Computed values

Within PBEsol+DMFT, L12 Co3Ti is found to have a largest long-lived d-shell local moment in the paramagnetic state of 0.309 μB and a largest equal-time local magnetic moment of any d shell of 1.459 μB.
Within LDA, Nb2TaGe6 (space group C222) is found to have an electronic density of states near the Fermi level (within about 0.2 eV) of 0.419 states/eV per atom.